Computed values

DFT-r2SCAN run on cubic tantalum carbide (TaC) (Fm3̄m, #225), Br trapped at a vacancy of C (remark: not checked against measurements; the small cell strains the interstitial, raising its energy) finished: log₁₀ cv for 50% Br trapping at 100 °C (cv in vacancies per host atom) = -74.7, log₁₀ cv for 50% Br trapping at 400 °C (cv in vacancies per host atom) = -41.1, log₁₀ cv for 50% Br trapping at 800 °C (cv in vacancies per host atom) = -25.5